hydroxylated α-cristobalite SiO2(101) (4.9 single silanols/nm²), reaction aniline → NHPh* + H* (by N-H scission, opening one of the surface's Si-O bonds), 1.63 nm² periodic slab model by r2SCAN+rVV10 -> qB(reacting Si, TS) from Bader charge analysis 3.31 e, qB(reacting O, TS) from Bader charge analysis -1.55 e, qB(reacting N, TS) from Bader charge analysis -1.45 e, qB(reacting H, TS) from Bader charge analysis 0.60 e
β-Si3N4(0001) surface with 6.0 F atoms and 6.0 NH groups per nm², etch step (*N)2(*NH)SiF + HF(g) → (*N)2SiF2···*NH2 (HF adding across the Si-N back bond (to *NH)), lateral cell size: 1.50 nm² by r2SCAN+rVV10 (remark: charges from the smooth valence density) -> Bader charge QB (reacting Si, TS) 3.15 e, Bader charge QB (reacting N, TS) -1.89 e, Bader charge QB (reacting F, TS) -0.80 e, Bader charge QB (reacting H, TS) 0.61 e
4H-SiC(0001) surface with one OH group bonded to each topmost Si, reaction O-H* + SiMe3(NMe2) → O-SiMe3* + HNMe2 (SiMe3(NMe2) = (dimethylamino)trimethylsilane), 0.98 nm² periodic slab model by r2SCAN+rVV10 (remark: on the hexagonally stacked one of this polytype's two terraces) -> qB(reacting Si, TS) from Bader charge analysis 2.99 e, qB(reacting N, TS) from Bader charge analysis -1.20 e
amorphous Al2O3 with 7.2 OH/nm², reaction [C4H10Si]H* + MoCl5 → [C4H10Si]MoCl4* + HCl at a full inhibitor layer of butylsilane (bound by SiH3(nBu) + H* → SiC4H11* + H2; 2.7 per nm²), less one molecule per cell,, 1.11 nm² periodic slab model by r2SCAN+rVV10 (remark: one patch of a glass that a learned potential made; the slab has a lower form) -> qB(reacting Si, TS) from Bader charge analysis 2.47 e, qB(reacting H, TS) from Bader charge analysis 0.18 e, qB(reacting Mo, TS) from Bader charge analysis 1.71 e, qB(reacting Cl, TS) from Bader charge analysis -0.33 e